| Formula | Space group | Functional | Result |
|---|---|---|---|
| Li4RuIrO6 | C2 | DFT (r2SCAN) | hole effective mass along [100] 2.3 m_e; hole effective mass along [010] 2.8 m_e |
| Ba(NO₂)₂·H₂O | P6₅ | DFT (r2SCAN) | c-axis hole effective mass 14 m_e |
| RbPbAsCl₆ | P312 | r²SCAN+rVV10 | mh (∥ ab) 7.0 m_e; c-axis hole effective mass 3.5 m_e |
| Ba₂Ti₃Ta₄O₁₈ | P2₁/c | DFT (r2SCAN) | hole effective mass along [010] 8.7 m_e; mh* (21° from c*) 9.2 m_e; mh* at 7° from [101̄] 20 m_e |
| Tl₂MnScO₆ | P1 | DFT (r2SCAN) | effective mass of holes at 15° to the ac-plane normal 4.1 m_e; mh* at 12° from [101] 14 m_e; mh* at 18° from [101̄] 16 m_e |
| Tl₂BaPuCl₈ | P2/m | r²SCAN+rVV10 | hole mass 13° off the c-axis 0.75 m_e; hole effective mass along [010] 1.5 m_e; effective mass of holes at 13° to the bc-plane normal 1.7 m_e |
| AuScGeS₃ | Cmcm | DFT (r2SCAN) | hole effective mass along [010] 0.19 m_e; hole effective mass along [100] 0.39 m_e; c-axis hole effective mass 1.5 m_e |
| Y3NS3 | P21/c | DFT (r2SCAN) | mh* at 8° from [101] 0.95 m_e; hole effective mass along [010] 1.9 m_e; mh* at 11° from [101̄] 6.3 m_e |